First-principles data

Task: estimate the PBEsol result for HfTiMo₂N₂ in No. 6 (applied [001]–[010] shear of +6.75%).
Answer: electronic density of states near the Fermi level (within about 0.2 eV) 0.460 states/eV per atom, strain energy E_s 29.25 meV atom⁻¹ and stress in shear 10.95 GPa